{"formula": "orthorhombic IrSi", "sg": "Pnma, orthorhombic", "case": "Ir interstitial (Ir_{i})", "xc": "RPBE", "remark": "the same calculation in r2SCAN missed its lab check on diffusion in compounds; the perfect crystal would probably distort at 0 K; a lower path may exist; the crystal distorts easily, so it may depend on the cell; may not be converged with the cell's size", "activation energy of diffusion, formation plus migration (along a, stoichiometric crystal at 300 °C) [eV]": 3.81, "activation energy of diffusion, formation plus migration (along c, stoichiometric crystal at 300 °C) [eV]": 3.81}